{"formula": "Cu5InTe", "sg": "#123", "xc": "DFT-PBEsol", "lowest optical phonon at the zone centre (negative if imaginary) [cm⁻¹]": 73.71, "resistivity from phonons at 300 K (in the basal plane) [μΩ cm]": 11.17, "resistivity from phonons at 300 K (along c) [μΩ cm]": 17.54, "electron-phonon coupling constant λ": 0.276, "electrons' mean free path at 300 K [nm]": 13.20}
{"formula": "Ag2CaSnSe4", "sg": "#121", "xc": "DFT-r2SCAN", "remark": "doubtful", "hole mass (harmonic mean over directions) [m_e]": 0.405}